- Ba2Cu2BiSbF2 (space group P4mm): hybrid DFT (HSE06) density of states within about 0.2 eV of the Fermi level 0.249 states/eV per atom
- trigonal In<sub>2</sub>AgNi<sub>2</sub> (space group P3m1): DFT-PBEsol density of states within about 0.2 eV of the Fermi level 0.568 states/eV per atom
- Hf5Cd4Al (space group P4/mmm): r²SCAN+SOC density of states within about 0.2 eV of the Fermi level 0.834 states/eV per atom
- rhombohedral GaCuSTe (space group R3m): DFT (LDA) density of states within about 0.2 eV of the Fermi level 0.204 states/eV per atom, mean Fermi velocity 2.955 10⁵ m/s